Q: What does HSE06 hybrid DFT give for Sr3InCrO6 in R-3c?
A: The calculated smallest direct gap is 3.95 eV.

Task: estimate the r2SCAN meta-GGA result for Cu3TeO3Cl3 in P-1.
Answer: formation energy per atom -0.84 eV per atom

Task: estimate the r2SCAN meta-GGA result for GaIrNb6 in Pm-3.
Answer: real permittivity ε′ at 633 nm -11 and imaginary part of the dielectric function at 633 nm 34

Q: What does r2SCAN meta-GGA give for SrRhPtGe2 in I-4m2?
A: The reflectance at 450 nm is 40 %, the reflectance at 550 nm is 44 %, the reflectance at 633 nm is 49 % and the reflectance at 650 nm is 51 %.

Task: estimate the r2SCAN meta-GGA result for Zn9Cu2Ba in I41/amd.
Answer: σ_abs/V for a small spherical nanoparticle in water at λ = 400–700 nm 12 μm²/μm³ and σ_abs/V for a small spherical nanoparticle in water at λ = 700–1350 nm 3.7 μm²/μm³

Task: estimate the r2SCAN meta-GGA result for MnCu2GeTe2S2 in Fmm2.
Answer: magnitude of CQ(Mn) 32.1 MHz, highest NQR transition frequency for Mn 9.58 MHz, zz component of the Ge electric-field-gradient tensor in its principal axis system -3.64 ×10²¹ V/m², quadrupole asymmetry parameter for germanium 0.58, magnitude of CQ(Ge) 17.2 MHz and highest NQR transition frequency for Ge 2.79 MHz

Q: What does r2SCAN meta-GGA give for AlCo3Zr2 in P63/mmc?
A: The average QTAIM atomic volume of Zr is 14.2 Å^3, the average QTAIM atomic volume of Co is 16.7 Å^3 and the average QTAIM atomic volume of Al is 8.5 Å^3.

Q: What does r2SCAN meta-GGA give for Ga4Mg2Ge in I4/mmm?
A: The ωp is 4.88 eV, the root-mean-square Fermi velocity is 8.97 ×10⁵ m/s, the ρ·λ is 20.4 ×10⁻¹⁶ Ω m², the lowest plasma frequency ωp is 2.93 eV, the ωp,max is 5.60 eV and the best-axis ρλ is 16.2 ×10⁻¹⁶ Ω m².

Q: What does r2SCAN meta-GGA give for titanium aluminum carbide 312 MAX phase?
A: The C11 is 380 GPa, the C12 is 80.1 GPa, the C13 is 70.8 GPa, the C33 is 316 GPa and the C44 is 128 GPa.

Task: estimate the r²SCAN+rVV10 result for K3LiSe2 in Ibam.
Answer: cell volume per atom 30.1 Å³ per atom

Task: estimate the r2SCAN meta-GGA result for Ta3AsS3 in P63/m.
Answer: lightness (L*) 70, colour parameter a* -2, b* (CIELAB color) 1 and metric chroma C*ab 2

Task: estimate the r2SCAN meta-GGA result for Mo3Ta4 in C2/m.
Answer: formation energy per atom -0.18 eV per atom